DFT results

We ran r²SCAN+rVV10 on free-standing wz-AlN(0001) (bulk space group P6_3mc, thickness of 10 cation layers) (2×2 slab, F⁻ on the positive side and H⁺ on the negative side, each at a coverage of 3 per 33 Å²) (remark: not checked against measurements) and found that its mean M–(μ_3-N) bond distance on the face with negative bound charge is 1.81 Å, its average Bader charge of 3-fold cation-coordinated nitrogen at the negatively polarized surface is -2.36 e, its mean distance from NH to its 3 neighboring cations at the surface with negative polarization charge is 1.90 Å and its average Bader charge of NH coordinated to 3 cations on the negatively polarized surface is -1.63 e.